optB88-vdW//rev-vdW-DF2 predicts that CH3OH* dissociation into CH3* and OH* on Cl-precovered Ru(0001) (5.9 Cl/nm²) (in-plane cell area 1.02 nm²) (remark: not checked against measurements) has a reaction energy with each species adsorbed separately of -0.05 eV.